Calculated properties

r2SCAN+rVV10 gives the reaction O-H* + AlEt3 → O-AlEt2* + C2H6 (AlEt3 = triethylaluminium) at a full inhibitor layer of (dimethylamino)trimethylsilane (bound by SiMe3(NMe2) + H* → SiC3H9* + C2H7N; 2.8 per nm²) on amorphous SiO2 with 4.1 OH per nm² (1.45 nm² cell) (remark: one patch of a glass that a learned potential made; the slab has a lower form) a reacting H-C distance at the transition state of 1.48 Å, a reacting Al-O distance at the transition state of 2.43 Å, a reacting O-H distance at the transition state of 1.16 Å and a reacting Al-C distance at the transition state of 2.11 Å.
r2SCAN+rVV10 gives the reaction O-H* + Ru(EtCp)2 → O-Ru(EtCp)* + EtCpH (Ru(EtCp)2 = bis(ethylcyclopentadienyl)ruthenium) at a full inhibitor layer of bis(dimethylamino)dimethylsilane (bound by SiMe2(NMe2)2 + H* → SiC4H12N* + C2H7N; 1.7 per nm²) on amorphous HfO2 with 6.7 OH per nm² (1.19 nm² cell) (remark: a surface atom is drawn up, over an unknown barrier; an unconfirmed saddle; one patch of a glass that a learned potential made) a reacting H-C distance at the transition state of 1.27 Å, a reacting Ru-O distance at the transition state of 2.10 Å, a reacting O-H distance at the transition state of 1.35 Å, a reacting Ru-C distance at the transition state (shortest of 5) of 2.18 Å and a reacting Ru-C distance at the transition state (longest of 5) of 2.97 Å.
r2SCAN+rVV10 predicts that the reaction O-H* + Ru(tmm)(CO)3 → O-Ru(CO)3(tmm·H)* (Ru(tmm)(CO)3 = tricarbonyl(trimethylenemethane)ruthenium) at a full inhibitor layer of acetylacetone (enol) (bound by Hacac + OH* → C5H7O2* + H2O; 2.8 per nm²), less one molecule per cell, on Cu₂O(100) surface bearing 5.6 bridging OH groups per nm², representing the native oxide of copper (1.43 nm² cell) has a reacting H-C distance at the transition state of 1.44 Å, a reacting Ru-O distance at the transition state of 2.20 Å, a reacting O-H distance at the transition state of 1.18 Å and a reacting Ru-C distance at the transition state of 3.26 Å.
r2SCAN+rVV10 predicts that the reaction N-H* + Ru(tmm)(CO)3 → N-Ru(CO)3(tmm·H)* (Ru(tmm)(CO)3 = tricarbonyl(trimethylenemethane)ruthenium) at a full inhibitor layer of butylamine (bound by BuNH2 → C4H11N*; 1.7 per nm²) on amorphous Si₃N₄, surface groups: 4.3 NH₂/nm² + 4.3 NH/nm² (1.16 nm² cell) (remark: an unconfirmed saddle; one patch of a glass that a learned potential made; the slab has a lower form) has a reacting H-C distance at the transition state of 2.44 Å, a reacting Ru-N distance at the transition state of 2.99 Å, a reacting N-H distance at the transition state of 1.01 Å and a reacting Ru-C distance at the transition state of 3.07 Å.
r2SCAN+rVV10 gives the reaction O-H* + Ru(tmm)(CO)3 → O-Ru(CO)3(tmm·H)* (Ru(tmm)(CO)3 = tricarbonyl(trimethylenemethane)ruthenium) at a full inhibitor layer of butanethiol (bound by BuSH + OH* → C4H9S* + H2O; 3.0 per nm²) on hydroxylated monoclinic ZrO2(-111), with 4.5 bridging OH per nm² (1.33 nm² cell) a reacting H-C distance at the transition state of 1.28 Å, a reacting Ru-O distance at the transition state of 3.15 Å, a reacting O-H distance at the transition state of 1.59 Å and a reacting Ru-C distance at the transition state of 2.35 Å.
r2SCAN+rVV10 gives the reaction O-H* + MoCp2H2 → O-MoH2(C5H5)* + CpH (MoCp2H2 = bis(cyclopentadienyl)dihydridomolybdenum) at a full inhibitor layer of (dimethylamino)trimethylsilane (bound by SiMe3(NMe2) + H* → SiC3H9* + C2H7N; 2.7 per nm²), less one molecule per cell, on non-crystalline Al₂O₃ with 7.2 surface OH groups per square nanometer (1.11 nm² cell) (remark: one patch of a glass that a learned potential made; the slab has a lower form) a reacting H-C distance at the transition state of 1.37 Å, a reacting Mo-O distance at the transition state of 2.00 Å, a reacting O-H distance at the transition state of 1.27 Å, a reacting Mo-C distance at the transition state (shortest of 5) of 2.40 Å and a reacting Mo-C distance at the transition state (longest of 5) of 3.65 Å.
r2SCAN+rVV10 gives the reaction O-H* + Ru(tmm)(CO)3 → O-Ru(CO)3(tmm·H)* (Ru(tmm)(CO)3 = tricarbonyl(trimethylenemethane)ruthenium) at a full inhibitor layer of trimethoxy(propyl)silane (bound by Si(nPr)(OMe)3 + H* → SiC5H13O2* + CH4O; 1.6 per nm²) on non-crystalline Ta₂O₅ with 4.7 surface OH groups per square nanometer (1.27 nm² cell) (remark: an unconfirmed saddle; one patch of a glass that a learned potential made; the slab has a lower form) a reacting H-C distance at the transition state of 2.35 Å, a reacting Ru-O distance at the transition state of 2.27 Å, a reacting O-H distance at the transition state of 0.98 Å and a reacting Ru-C distance at the transition state of 3.57 Å.
r2SCAN+rVV10 gives the reaction O-H* + Ru(tmm)(CO)3 → O-Ru(CO)3(tmm·H)* (Ru(tmm)(CO)3 = tricarbonyl(trimethylenemethane)ruthenium) at a full inhibitor layer of pyridine (bound by pyridine + H* → C5H6N*; 1.4 per nm²), less one molecule per cell, on non-crystalline TiO₂ with 4.1 surface OH groups per square nanometer (1.46 nm² cell) (remark: one patch of a glass that a learned potential made) a reacting H-C distance at the transition state of 1.98 Å, a reacting Ru-O distance at the transition state of 2.80 Å, a reacting O-H distance at the transition state of 0.98 Å and a reacting Ru-C distance at the transition state of 3.10 Å.
r2SCAN+rVV10 gives the reaction [C5H6O2]H* + Hf(MeCp)2Me(OMe) → [C5H6O2]Hf(MeCp)2(OMe)* + CH4 (Hf(MeCp)2Me(OMe) = methoxo(methyl)bis(methylcyclopentadienyl)hafnium) at a full inhibitor layer of acetylacetone (enol) (bound by Hacac → C5H7O2* + ½ H2; 2.5 per nm²) on Ru (0001), bare (1.57 nm² cell) a reacting H-C distance at the transition state of 1.41 Å, a reacting Hf-O distance at the transition state of 3.46 Å, a reacting O-H distance at the transition state of 1.24 Å and a reacting Hf-C distance at the transition state of 2.33 Å.
r2SCAN+rVV10 gives the reaction [C6H5N]H* + GaMe3 → [C6H5N]GaMe2* + CH4 (GaMe3 = trimethylgallium) at a full inhibitor layer of aniline (bound by aniline → C6H6N* + ½ H2; 2.6 per nm²) on Mo (110), bare (1.54 nm² cell) a reacting H-C distance at the transition state of 1.45 Å, a reacting Ga-N distance at the transition state of 2.08 Å, a reacting N-H distance at the transition state of 1.36 Å and a reacting Ga-C distance at the transition state of 2.24 Å.